Computed values

| crystal | case | theory | remark | result |
|---|---|---|---|---|
| O-terminated TiN(111) with 1 ML O on the sites of the next N layer and H on 1/3 of the O atoms | reaction O-H* + MoO2(acac)2 → O-MoO2(acac)* + Hacac (MoO2(acac)2 = bis(acetylacetonato)dioxomolybdenum), supercell area 1.62 nm², p$_{gas}$ = 10 Pa | transition-state theory on rev-vdW-DF2//r²SCAN+rVV10 | this method missed its lab check on sticking probabilities; a structure isn't fully relaxed; other bonds change too; the path was followed in a higher electronic state | log10(k$_{rev}$/s⁻¹) at 250 °C 1.7; base-10 logarithm of the reactive sticking coefficient, 250 °C -9.2 |
| clean W(110) | reaction [C6H5O3P]H* + MoCl5 → [C6H5O3P]MoCl4* + HCl at a full inhibitor layer of phenylphosphonic acid (bound by PhPO3H2 → PC6H6O3* + ½ H2; 2.0 per nm²), supercell area 1.48 nm², p$_{gas}$ = 10 Pa | transition-state theory on rev-vdW-DF2//r²SCAN+rVV10 | not checked against measurements; with estimated vibrations | log10(k$_{rev}$/s⁻¹) at 400 °C 12.0; base-10 logarithm of the reactive sticking coefficient, 400 °C 0.0 |
| non-crystalline HfO$_{2}$ with 6.7 surface OH groups per square nanometer | reaction [C4H9S]* + HfCp(OMe)3 → OMe* + [C4H9S]Hf(C5H5)(OMe)2 (HfCp(OMe)3 = (cyclopentadienyl)trimethoxohafnium) at a full inhibitor layer of butanethiol (bound by BuSH + OH* → C4H9S* + H2O; 3.3 per nm²), supercell area 1.19 nm², p$_{gas}$ = 10 Pa | transition-state theory on rev-vdW-DF2//r²SCAN+rVV10 | not checked against measurements; from a constrained structure, not a true saddle; in the adsorbed product the ligand only bridges to the surface; one patch of a glass that a learned potential made; with estimated vibrations | log10(k$_{rev}$/s⁻¹) at 250 °C 12.0 |